SrNiHfS3 [P21/m]; DFT (r2SCAN); shear elastic modulus: 40.6 GPa; Young's modulus of elasticity: 104 GPa; Poisson's coefficient ν: 0.28; density: 5.82 g/cm3; bulk modulus B: 75.7 GPa; elastic anisotropy index Aᵁ: 0.86
La4AsTe3 [Cmmm]; r2SCAN+rVV10; shear elastic modulus: 32.0 GPa; Young's modulus of elasticity: 81.9 GPa; Poisson's coefficient ν: 0.28; density: 6.43 g/cm3; bulk modulus B: 62.0 GPa; elastic anisotropy index Aᵁ: 2.5